First-principles data

Ni2PtSi (Pmma, orthorhombic) | r²SCAN (remark: doubtful: the cell's symmetry or starting geometry may have kept it from a lower structure) | density of states within about 0.2 eV of the Fermi energy: 0.609 states/eV per atom
Sc4CoPd2Zn (R-3m, rhombohedral) | optPBE-vdW | density of states within about 0.2 eV of the Fermi energy: 0.684 states/eV per atom
HfNi2Ru4Zn (Amm2, orthorhombic), -1.5% biaxial strain parallel to (001) | HSE06 | density of states within about 0.2 eV of the Fermi energy: 0.637 states/eV per atom | strain-induced change in total energy: 6.189 meV per atom | average in-plane stress (tensile positive): -4.918 GPa
CdAsI (P2_1/m, monoclinic), +3% biaxial strain parallel to (001) | TASK | density of states within about 0.2 eV of the Fermi energy: 0.196 states/eV per atom
Sr6AgIn (I4/mmm, tetragonal) | PBEsol | density of states within about 0.2 eV of the Fermi energy: 0.947 states/eV per atom
TiRhAuSn (F-43m, cubic) | LAK | density of states within about 0.2 eV of the Fermi energy: 0.680 states/eV per atom | Fermi-surface average of v_F: 3.371 10⁵ m/s
BaAu2Al2 (C2/m, monoclinic), under 0.5 GPa pressure | rMS-RPBEl | density of states within about 0.2 eV of the Fermi energy: 0.605 states/eV per atom
PtVMoSe6 (Cm, monoclinic) | OFR2 | density of states within about 0.2 eV of the Fermi energy: 0.312 states/eV per atom
CoPt2Cu2 (P-3m1, trigonal) | LDA | density of states within about 0.2 eV of the Fermi energy: 0.802 states/eV per atom | spin polarisation near the Fermi level: -52.86 % | maximum spin magnetic moment on a single atom: 1.784 Bohr magnetons | m_L (most magnetic element): 0.109 Bohr magnetons
Zr3ReAl3Si2 (P-62m, hexagonal), uniaxial strain ∥ [0001]: +1% | r²SCAN | density of states within about 0.2 eV of the Fermi energy: 0.507 states/eV per atom | strain-induced change in total energy: 0.977 meV per atom | applied uniaxial stress (σ > 0 for tension): 1.897 GPa
Cr3Au (Pm-3n, cubic), at the lattice parameters of V3Au | HSE06 | density of states within about 0.2 eV of the Fermi energy: 0.282 states/eV per atom | maximum spin magnetic moment on a single atom: 2.801 Bohr magnetons
Ba2IrRhTa2F2 (P-4m2, tetragonal) | vdW-DF-cx | density of states within about 0.2 eV of the Fermi energy: 0.807 states/eV per atom
CoPt4Ni3 (I4/mmm), at 4.5 GPa | TPSS | density of states within about 0.2 eV of the Fermi energy: 1.210 states/eV per atom | spin polarisation near the Fermi level: -58.75 % | maximum spin magnetic moment on a single atom: 1.918 Bohr magnetons
Ta4SnC2Se (P-6m2, hexagonal) | PBEsol | density of states within about 0.2 eV of the Fermi energy: 0.357 states/eV per atom
Cr2ZrTi2CO4 (Imm2, orthorhombic), at the lattice parameters of Cr2ZrTi2CN4 | PBEsol | density of states within about 0.2 eV of the Fermi energy: 0.640 states/eV per atom | spin polarisation near the Fermi level: 25.24 % | maximum spin magnetic moment on a single atom: 2.008 Bohr magnetons
Sr2Cu3O5 (Cmmm), +2% biaxial strain in the (010) plane, other dimensions held | PBEsol | density of states within about 0.2 eV of the Fermi energy: 0.325 states/eV per atom | strain-induced change in total energy: 7.170 meV per atom | average in-plane stress (tensile positive): 4.223 GPa
W2CoPt4Cu (P4/mmm, tetragonal) | r²SCAN | density of states within about 0.2 eV of the Fermi energy: 0.921 states/eV per atom | spin polarisation near the Fermi level: 13.82 % | maximum spin magnetic moment on a single atom: 1.927 Bohr magnetons
Ba2C2Br (C2/c, monoclinic) | optB86b-vdW | density of states within about 0.2 eV of the Fermi energy: 0.415 states/eV per atom
Ag2CuSn2 (C2/m, monoclinic) | r²SCAN | density of states within about 0.2 eV of the Fermi energy: 0.305 states/eV per atom
MnRuBi3 (Cmmm, orthorhombic) | r²SCAN | density of states within about 0.2 eV of the Fermi energy: 0.475 states/eV per atom | spin polarisation near the Fermi level: 21.64 % | maximum spin magnetic moment on a single atom: 4.233 Bohr magnetons
Co2CuAl4 (I4/mmm, tetragonal) | r2SCAN+rVV10 | density of states within about 0.2 eV of the Fermi energy: 0.608 states/eV per atom
MnP-type WP (Pnma), +1.5% uniaxial strain along [010], other dimensions held | r²SCAN | density of states within about 0.2 eV of the Fermi energy: 0.381 states/eV per atom | strain-induced change in total energy: 3.188 meV per atom | applied uniaxial stress (σ > 0 for tension): 4.710 GPa
MnFeRhGe (F-43m), -2.4% biaxial strain in the (111) plane | r²SCAN | density of states within about 0.2 eV of the Fermi energy: 0.597 states/eV per atom | Fermi-surface average of v_F: 2.102 10⁵ m/s | spin polarisation near the Fermi level: 71.38 % | maximum spin magnetic moment on a single atom: 3.301 Bohr magnetons | m_L (most magnetic element): 0.026 Bohr magnetons | strain-induced change in total energy: 18.43 meV per atom
SrPtGa2Si (I4mm, tetragonal), under 10 GPa pressure | SCAN | density of states within about 0.2 eV of the Fermi energy: 0.351 states/eV per atom